First-principles data

Compound, Space group, Case, Method, Remark, Result
BaGa4O7, C2/c, electrons, r2SCAN + spin-orbit coupling, -, 900 K Seebeck coefficient when doped to 1e+18 carriers per cubic centimeter -512 μV K⁻¹; 900 K Seebeck coefficient when doped to 1e+19 carriers per cubic centimeter -316 μV K⁻¹; 900 K Seebeck coefficient when doped to 1e+20 carriers per cubic centimeter -139 μV K⁻¹
mercury zinc sulfide HgZnS2, Pmn21, -, DFT-r2SCAN, signs depend on the cell's orientation, d32 (SHG) -45.6 pm/V; d31 (SHG) 36.1 pm/V; d33 (SHG) -8.31 pm/V